DFT results

Q: What does SevenNet-l3i5+D3(BJ) (machine-learned potential) give for the magnesium cadmium zinc telluride MgCdZnTe$_3$ (R3m)?
A: The lowest zone-center optical phonon frequency (negative if imaginary) is 24.51 cm⁻¹.

Task: estimate the PBEsol+SOC result for the francium thallium scandium chloride Fr$_2$TlScCl$_6$ (Fm$\bar{3}$m).
Answer: elastic constant C$_{44}$ 3.41 GPa and ν$_{VRH}$ 0.344

Q: What does DFT (r2SCAN) give for V$_2$CN (Amm2)?
A: The ρ$_{calc}$ is 5.595 g/cc, the avg. NN distance r$_{NN}$ is 1.942 Å, the unit-cell edge length a is 5.412 Å, the lattice parameter b is 8.552 Å, the c is 4.920 Å and the average distance from the V site to the atoms in its nearest-neighbour shell is 2.015 Å.

Task: estimate the DFT-PBEsol result for Cd3Sb2 (P-3m1).
Answer: K$_0$ 50 GPa

Q: What does AM05 give for Mg$_3$Cd$_3$S$_2$Se$_4$ (P3m1)?
A: The reciprocal of the direction-averaged inverse hole effective mass is 0.457 m_e.

Q: What does mBEEF give for intermetallic Hf$_6$Mn$_3$NiIr$_2$ (Immm)?
A: The density of states within about 0.4 eV of the Fermi energy is 0.377 states/eV per atom, the spin polarisation near the Fermi level is 16.71 % and the highest spin magnetic moment among all atomic sites is 0.889 Bohr magnetons.

Task: estimate the DFT-PBEsol result for the silver bismuth sulfide Ag$_3$BiS$_4$ (I$\bar{4}$2m) (remark: without LO-TO splitting).
Answer: highest optical phonon frequency at Γ 261 cm⁻¹

Task: estimate the DFT (r2SCAN) result for Be$_3$MgS$_2$Te$_2$ (R3m).
Answer: V/N 20.7 Å3/atom